DFT results

Compound, Space group, System, Theory, Result
MoCu2Cl6, No. 148, "ultrathin sheet, layer count 2", MS-B86bl, density of states within about 0.2 eV of the Fermi level 0.512 states/eV per atom; spin polarisation near the Fermi level 99.83 %; largest spin moment on one atom 2.015 μB
Zr2Si, No. 139, -, LDA, density of states within about 0.2 eV of the Fermi level 0.580 states/eV per atom
ordered Hf0.5Zr0.5Ga, No. 119, -, MGGAC, density of states within about 0.2 eV of the Fermi level 0.452 states/eV per atom
Sc3AsS2, No. 164, "(10-10) facet, slab thickness = 12.9 Å", optB86b-vdW, density of states within about 0.2 eV of the Fermi level 0.513 states/eV per atom